DFT results

HSE06 run on RbBrI₆ in No. 166 finished: calculated energy band gap = 1.8 eV
CAM-B3LYP run on copper silver molybdenum telluride CuAg₃Mo₂Te₈ in No. 22 finished: calculated energy band gap = 2.7 eV
HSE06+D3 run on Ga₆TeSe₂S₃ in No. 156, +1% [11̄00] uniaxial strain finished: average volume per atom = 24 Å^3/atom
HSE06 run on ordered Si₀.₅Ge₀.₅ in No. 186 finished: calculated energy band gap = 1.1 eV; vs observed: Si0.5Ge0.5 (alloy, amorphous): optical gap 1.45 eV (film, hydrogenated a-Si,Ge:H, about 50 at.% Ge, glow discharge, Tauc plot)
r2SCAN run on ScPd₂Pb intermetallic in No. 225 finished: density of states within about 0.2 eV of the Fermi energy = 0.460 states/eV per atom, mean magnitude of the group velocity on the Fermi surface = 5.682 10⁵ m/s
LDA run on gallium sesquioxide in No. 62 finished: calculated direct gap Eg,dir = 1.519 eV; vs observed: Ga2O3 (β, monoclinic, C2/m): smallest direct gap 4.76 eV
BEEF-vdW run on titanium tantalum molybdenum carbide Ti₂TaMoC₃ in No. 1 finished: calculated energy band gap = 0.0 eV
r2SCAN+rVV10 run on thallium ytterbium fluoride TlYbF₃ in No. 221 finished: E_f = -3.6 eV/atom
HSE12 run on potassium thallium chloride KTlCl₄ in No. 88 finished: calculated direct gap Eg,dir = 4.282 eV
HSEsol run on chromium boride CrB₃ in No. 166, in the MoB₃ lattice (remark: doubtful: the average over energy may be far from the value at the Fermi level itself, and can even change the other way) finished: density of states within about 0.2 eV of the Fermi energy = 0.177 states/eV per atom
vdW-DF-cx run on AlGaWO6 in P-31c finished: mh* (harmonic average over directions) = 1.022 m0
PBEsol run on Li12As2BiP in Imm2, -1.2% uniaxial strain along [010] finished: calculated energy band gap = 0.3 eV
PBEsol run on NiAgCu₆ intermetallic in No. 25 finished: density ρ = 9.538 g/cm^3, mean nearest-neighbour (NN) spacing = 2.497 Å, a = 2.599 Å, cell parameter along the b axis = 8.373 Å, c lattice constant = 4.383 Å, ⟨dNN⟩ (Ni site, 12-fold coordination) = 2.527 Å
SevenNet-0 (machine-learned potential) run on Mo₈Ru intermetallic in No. 139 finished: average volume per atom = 16 Å^3/atom
AM05 run on zirconium ruthenium silicide Zr₄RuSi₄ in No. 12, +3.6% shear, axes [010] and [001] finished: calculated energy band gap = 0.0 eV
r2SCAN run on cesium thallium chromium fluoride Cs₂TlCrF₆ in No. 225 finished: net magnetic moment μ = 0.3 μB/atom